Calculated properties

When orthorhombic SnHfN$_2$ [Ima2] is calculated with PET-OMat-S (machine-learned potential), the cell volume per atom is 17 Å³ per atom. When monoclinic PtNi$_3$Si$_4$ [Pm] is calculated with r2SCAN, the cell volume per atom is 13 Å³ per atom.